Calculated properties

When the reaction O-[C2H5]* + MoO2Cl2 → O-MoO2Cl* + [C2H5]Cl at a full inhibitor layer of iodoethane (bound by EtI + H* → C2H5* + HI; 4.5 per nm²) on a-Al2O3 with a surface OH coverage of 7.2 per nm² (1.11 nm² of surface per supercell) is calculated with rev-vdW-DF2//r2SCAN+rVV10 (remark: not checked against measurements; one patch of a glass that a learned potential made; the slab has a lower form), the energy of the adsorbed products relative to the separated reactants is -0.85 eV and the net reaction energy with reactants and products at infinite separation is -0.96 eV.
When P42/nmc tetragonal HfO2, Mg on 3.12% of cation sites, compensating O vacancies on 1.56% of O sites (-3% biaxial strain relative to the polar phase's (111) plane, lowest-energy orientation for this phase, one Hf31MgO63 SQS cell) is calculated with GGA-PBEsol (remark: the same calculation in r2SCAN+rVV10 missed its lab check; the tetragonal cell is distorted, and is tetragonal only on average), the ⟨ε^S⟩, static relative permittivity is 19.4, the static permittivity normal to the film at fixed strain, with its fourfold axis at about 55° to the film's normal is 15.6, the lowest principal static dielectric constant at constant strain is 15.4, the middle principal static relative permittivity at fixed strain is 18.6 and the highest principal static relative permittivity at constant strain is 24.3.
We ran dielectric-dependent range-separated hybrid r2SCAN on freestanding 1T-SnSe2 monolayer with one F adatom (remark: a further charge may be stable; a charge is only barely stable) and found that its highest accessible stable charge state q is 2 e and its most negative stable charge state is -1 e.
When Rh(CH2CHCH2)3 on Si-terminated RhSi(011) (MnP prototype, axes b < a < c) is calculated with optB88-vdW//rev-vdW-DF2 (remark: the same calculation in rev-vdW-DF2 missed its lab check on binding energies), the harmonic ΔG_ads at 200 °C, 10 Pa is -0.05 eV, the harmonic ΔG_ads at 300 °C, 10 Pa is 0.24 eV and the harmonic ΔG_ads at 400 °C, 10 Pa is 0.52 eV.
When a Ga atom (bonded to 4 O; 2.95 Å from the defect) at an O vacancy holding two H (charge 0; as two H on metals; the missing O was bonded to 2 Ga and 1 Zn; nearest metals Ga at 1.7 Å, Zn at 1.9 Å, Ga at 2.9 Å, Zn at 3.4 Å and Zn at 3.6 Å) in amorphous Ga-Zn oxide (Ga:Zn = 1:5) is calculated with r²SCAN (remark: such values missed their lab check; a learned potential made the glass; includes a lasting rearrangement of the glass; the sign means little, as η is near 1), the ⁷¹Ga QCC (C_Q) is 14.9 MHz and the electric field gradient asymmetry parameter is 1.
When the etch step HCl(g) → Cl (on 1 Sn) + H (on 1 O) (HCl splitting its H-Cl bond, starting over Sn and O) on bare rutile SnO2(110) (1.29 nm² cell) is calculated with RPBE//r2SCAN+rVV10 (remark: not checked against measurements; sensitive to the slab's thickness), the energy of the product state with respect to the non-interacting reactants is -1.53 eV.
We ran GGA-PBEsol on polar o-Hf0.5Zr0.5O2 co-doped on the cation sublattice with Lu (6.25%) and Ta (6.25%) (zero stress, single Hf14Zr14Lu2Ta2O64 SQS, homogeneous polarization switching via the tetragonal phase) (remark: the same calculation in r2SCAN+rVV10 missed its lab check; real films switch at far lower fields) and found that its intrinsic switching field from the maximum slope of the energy path, forward is 14.7 MV/cm and its intrinsic coercive field from the maximum slope of the switching path, backward is 13.4 MV/cm.
We ran HSE06 ΔSCF on r2SCAN+rVV10 geometries on a surface Si atom (bonded to O and 2 Si, and to Cl of the adsorbate; 1.5 Å below the adsorbate-free surface's top heavy atom) beside reacted Cl2 (split into 2 × Cl (on Si)) on (OH + H)/Si(100)-(2×1) (one pair per dimer, all OH on one side of the row) (adsorbed at an areal density of 0.85/nm²) (remark: other products may be lower) and found that its binding energy Eb of the silicon 2p3/2 level with respect to the vacuum level of the surface without adsorbates (calibrated to one measured line) is 105.52 eV and its binding energy offset of the silicon 2p3/2 photoemission peak from the substrate's own peak is 1.84 eV.
We ran detailed balance with unit sticking on optB88-vdW//rev-vdW-DF2 on cyclo[CH(SiH3)CHCHCHCH] adsorbed on Sc/Si-terminated ScSi(010) (axes c < a < b) (remark: the same calculation in rev-vdW-DF2 missed its lab check on binding energies; the program warned about an electronic state) and found that its log10 k_des(200 °C) in s⁻¹ is -5.7, its log10 k_des(300 °C) in s⁻¹ is -1.6 and its log10 k_des(400 °C) in s⁻¹ is 1.3.
When near-interface V_O, monoclinic HfO2(001) on amorphous SiO2 (0.2 Å inside the m-HfO2 layer, measured from interface 1) is calculated with HISS (remark: one site in one model; one charge is only metastable; the defect moves or rebonds away from this site; the same calculation in HSE06 missed its lab check), the (+2/+1) charge transition level above the VBM of monoclinic HfO2 is 7.07 eV.
When a Zn atom (bonded to 4 O; 3.13 Å from the defect) at an O vacancy holding one H (charge -1; as H on metal; the missing O was bonded to 1 In, 2 Ga and 1 Zn; nearest metals Ga at 2.0 Å, Zn at 2.0 Å, Ga at 2.2 Å, In at 2.4 Å and Zn at 3.3 Å) in amorphous InGaZnO4 is calculated with LAK on r2SCAN geometries (remark: such values missed their lab check; a learned potential made the glass; it may ionize in a larger cell; metals trap two of the electrons, and in HSE06 such forms are almost never as stable as charge +1; the sign means little, as η is near 1), the ⁶⁷Zn NMR quadrupolar coupling parameter C_Q is -18.0 MHz.
When polar orthorhombic (Pca21) Hf0.5Zr0.5O2 with Cd on 9.38% of the cation sites and compensating vacancies on 4.69% of the O sites (cell and ions relaxed to zero stress, single Zr15Hf14Cd3O61 SQS cell, single-domain state, 1 along the long axis, 3 along P measured from the fluorite phase) is calculated with GGA-PBEsol (remark: not checked against measurements; the polar phase is strongly distorted; a more distorted form of the stress-free polar phase is lower), the piezoelectric strain constant d31 is 4.2 pm/V, the piezoelectric strain constant d32 is -2.8 pm/V, the piezoelectric strain constant d15 is 10.0 pm/V and the piezoelectric strain constant d24 is 22.7 pm/V.
We ran r²SCAN on an In atom (with a share of the trapped electrons; neighbours O at 2.17, 2.18, 2.20, 2.29 and 2.34 Å; nearest metal In at 2.83 Å; 4.95 Å from the defect) at interstitial H (charge -1; as a hydroxyl; nearest metals Ga at 2.4 Å, Zn at 2.4 Å, Ga at 2.6 Å, In at 2.8 Å and Zn at 2.9 Å) in amorphous In-Ga-Zn oxide (In:Ga:Zn = 2:2:1) (remark: a learned potential made the glass; it may ionize in a larger cell; metals trap two of the electrons, and in HSE06 such forms are almost never as stable as charge +1) and found that its Δns in the atomic sphere relative to the same atom without the defect is 0.06.
When the unimolecular decomposition of AgCl(CO)(g) to Ag(CO)(g) and Cl(g) is calculated with PBE0-D3(BJ)//ωB97X-D3(BJ) (remark: not checked against measurements), the BDE at 0 K is 4.18 eV.
When the etch step (*O)2SiF2 + HCl(g) → (*O)SiClF2 + *OH (HCl breaking the Si-O back bond; once the site has reacted with 1 HF) on SiO2(101) (α-cristobalite, 4.9 F/nm²) (simulation box with 1.63 nm² in-plane area) is calculated with HSE06-D3(BJ)//r2SCAN+rVV10 (remark: not checked against measurements), the energy of adsorption before reaction (negative = favourable) is -0.20 eV, the energy of the product state with respect to the non-interacting reactants is 0.38 eV and the reaction energy from separated reactants to product at the most favorable site found is 0.00 eV.
When interstitial H in amorphous In-Ga-Zn oxide (In:Ga:Zn = 1:3:2) (168-atom sample no. 7) is calculated with HISS + transition-state theory with r2SCAN prefactors (remark: a learned potential made the glass; the activation energy is too high, to judge by measurements), the Arrhenius activation energy of the defect diffusivity (q = +1, 100–400 °C) is 1.08 eV and the log₁₀(D₀ / cm² s⁻¹) for charge state +1, 100–400 °C is -2.1.